Compound; Space group; Case; Functional; Remark; Result
tetragonal CuSrBaO2Se; I4/mmm, no. 139; +1% biaxial strain in the (001) plane; DFT-r2SCAN; -; theoretical E_gap 0.00 eV
rhombohedral Sn4SiGe3; R3m, no. 160; -; r2SCAN+rVV10+SOC; doubtful: it includes the strain energy of another functional's geometry; formation energy 0.11 eV atom⁻¹
Mg5S3Se2; Cm; -1.2% biaxial strain in the (001) plane; DFT-r2SCAN; -; "lowest optical phonon frequency at Γ (imaginary shown as negative) 67.02 cm-1; average high-frequency dielectric constant 3.974; zero-frequency electronic refractive index (directional average) 1.994"
WC-type ZrS; -; -2% biaxial strain in the (10-10) plane; rMS-RPBEl; -; "average DOS within approximately ±0.2 eV of the Fermi level 0.093 states/eV per atom; strain energy 12.64 meV/atom; average in-plane stress (tensile positive) -5.702 GPa"
tetragonal Zn2ZrHf; P4mm, no. 99; -; DFT (LDA); -; "average DOS within approximately ±0.2 eV of the Fermi level 0.698 states/eV per atom; Fermi-surface average of v_F 3.571 10⁵ m/s"
Y2AgGe; Amm2; -; DFT-PBEsol; -; "average DOS within approximately ±0.2 eV of the Fermi level 0.753 states/eV per atom; Fermi-surface average of v_F 2.667 10⁵ m/s; G_VRH 40.98 GPa; Young's modulus E in the Hill approximation 104.6 GPa; Drude plasma energy ħω_p averaged over directions 2.518 eV; orientationally averaged ρλ figure of merit 26.59 10⁻¹⁶ Ω m²"
RbCd5; P6/mmm; on the lattice of RbAu5; r2SCAN+SOC; -; average DOS within approximately ±0.2 eV of the Fermi level 0.428 states/eV per atom
BAl2P2Sb; P3m1; -; DFT-PBEsol; -; "lowest optical phonon frequency at Γ (imaginary shown as negative) 78.71 cm-1; orientation-averaged phonon thermal conductivity at 300 K 53.92 W/mK; lattice contribution to the thermal conductivity normal to the c axis at 300 K 63.90 W/mK; lattice thermal conductivity in the c direction at 300 K 33.97 W/mK; Tr(κ_L)/3 at 300 K with zero isotopic mass variance 55.22 W/mK"